Computed values

When Sr3Ge2B6O16 (space group P-1) is calculated with r²SCAN+U, at the ground state's structure, the estimated depth of Eu²⁺'s 5d level below the conduction band is 0.40 eV.

When CaO2 (space group I4/mmm) is calculated with r²SCAN+U, at the ground state's structure, the estimated depth of Eu²⁺'s 5d level below the conduction band is 0.23 eV.